Calculated properties

Q: What does r2SCAN+rVV10 give for rhombohedral Al$_2$O$_3$(0001) deposited on trigonal Ge$_2$Sb$_2$Te$_5$(0001)?
A: The ideal work of separation (W$_{sep}$) is 0.380 J/m^2, the shortest interatomic distance across the interface is 2.98 Å and the interface dipole (ID) is 0.774 eV.

Task: estimate the r2SCAN with hybrid band edges result for the Ti$_{0.5}$Y$_{0.5}$O$_{1.07}$N$_{0.46}$/4H-SiC interface (remark: a learned potential made the glass; this method failed a lab check: barrier for electrons).
Answer: electron tunneling barrier -0.449 eV

Q: What does r2SCAN+rVV10 give for γ-Li$_3$PO$_4$(110) deposited on monoclinic LuNbO$_4$(110), lattice match 2?
A: The ideal work of separation (W$_{sep}$) is 1.31 J/m^2, the shortest interatomic distance across the interface is 1.85 Å and the interface dipole (ID) is 0.468 eV.

Task: estimate the r2SCAN+rVV10 result for cubic CaS(100) deposited on orthorhombic Sr$_2$Nb$_2$O$_7$(010).
Answer: ideal work of separation (W$_{sep}$) 0.560 J/m^2, shortest interatomic distance across the interface 2.38 Å and interface dipole (ID) 0.0262 eV

Q: What does r2SCAN+rVV10 with HSE06 band edges give for a film of trigonal CaI$_2$(0001) on tetragonal K$_2$HgO$_2$(001)?
A: The valence band discontinuity ΔE$_v$ (positive if higher in CaI$_2$) is -2.68 eV and the conduction band discontinuity ΔE$_c$ (positive if higher in CaI$_2$) is -1.69 eV.

Task: estimate the r2SCAN+rVV10 result for Fm-3m Ir(111) on P63/mcm Y5Si3(0001).
Answer: ideal work of separation (W$_{sep}$) 4.38 J/m^2, shortest interatomic distance across the interface 2.32 Å and work function of Ir minus that of Y$_5$Si$_3$ 1.83 eV

Task: estimate the r2SCAN+rVV10 result for orthorhombic PtGe(011) deposited on orthorhombic PtSi(011).
Answer: ideal work of separation (W$_{sep}$) 2.73 J/m^2, shortest interatomic distance across the interface 2.45 Å and work function of PtGe minus that of PtSi -0.103 eV

Task: estimate the r2SCAN+rVV10 with HSE06 band edges result for tetragonal TaP(001) on a cubic BaSnO$_3$(110) substrate, lattice match 3 (remark: this method failed a lab check: a barrier's change between two metals on one substrate).
Answer: Schottky barrier to the conduction band -0.949 eV and Schottky barrier to the valence band 3.53 eV

Task: estimate the r2SCAN+rVV10 with HSE06 band edges result for fcc Ni(111) on a hexagonal SrAgP(0001) substrate (remark: this method failed a lab check: a barrier's change between two metals on one substrate).
Answer: Schottky barrier to the conduction band 0.847 eV and Schottky barrier to the valence band 0.0959 eV

Q: What does r²SCAN give for HfB$_2$ on BeTe(110)?
A: The interface energy is 1.95 J/m^2.

Q: What does r2SCAN+rVV10 with HSE06 band edges give for a film of cubic K$_2$Se(111) on tetragonal KAgO(101)?
A: The valence band discontinuity ΔE$_v$ (positive if higher in K$_2$Se) is 0.00606 eV and the conduction band discontinuity ΔE$_c$ (positive if higher in K$_2$Se) is 0.00714 eV.

Q: What does r2SCAN+rVV10 with HSE06 band edges give for a film of monoclinic Lu$_2$SiO$_5$(10$\bar{1}$) on cubic InP(110)?
A: The valence band discontinuity ΔE$_v$ (positive if higher in Lu$_2$SiO$_5$) is -2.42 eV and the conduction band discontinuity ΔE$_c$ (positive if higher in Lu$_2$SiO$_5$) is 2.72 eV.